Simulation summary

Hf2NbGe2 in P4/mbm by r²SCAN → plasma frequency anisotropy ωp,mid/ωp,max along the principal axes 1, α_sol (flat surface) 48 %, visible light transmittance of a film 10 nm thick 29 %, negative of the ratio of the real to the imaginary part of the permittivity at 633 nm 0.00, R at 633 nm 46 %, reflectance difference between polarizations at 633 nm 11 points